{"formula": "ZnCd2Se3", "sg": "Cmc2_1, #36", "xc": "r²SCAN+rVV10", "crystallographic density Dx [g cm⁻³]": 5.56, "E_compound − E_competing phases [meV/atom]": 3, "cohesive energy per atom [eV per atom]": 2.82}